Simulation summary

According to r2SCAN, In4Sn3O12 (P1, No. 1) has an energy separation between the two highest valence bands of 0.02 eV.
At the r2SCAN+rVV10 level, Ca2Al2Se5 (P-3m1, No. 164) shows an energy separation between the two highest valence bands of 0.00 eV.